First-principles data

With HSE06, we obtain for Mg_Ga defect near the interface between amorphous HfO2 and the amorphous InGa3Zn2O8 beneath it (0.5 Å deep in the a-InGa3Zn2O8 layer measured from interface 2, bonded to 4 O) (remark: one site in one model) a net spin polarization N↑ − N↓ in charge state 0 of 1 Bohr magnetons, a d(Mg–O), shortest bond of the Mg atom, q = 0 of 1.986 angstrom, a partial charge of the magnesium atom from intrinsic atomic orbitals, charge state 0 of 1.66 e and a peak single-atom spin from Hirshfeld population analysis, on O, in the 0 charge state of 0.54 Bohr magnetons.
With HSE06, we obtain for interstitial H near the interface of pseudomorphic Ge on Si(001) (4.1 Å into the Si from interface 1, bonded to 2 Si at charge +1, bonded to 1 Si at charge -1) (remark: one site in one model) a net spin polarization N↑ − N↓ in charge state 0 of 1 Bohr magnetons, a d(H–Si), shortest bond of the H atom, q = 0 of 1.625 angstrom, a partial charge of the hydrogen atom from intrinsic atomic orbitals, charge state 0 of -0.11 e and a peak single-atom spin from Hirshfeld population analysis, on Si, in the 0 charge state of 0.17 Bohr magnetons.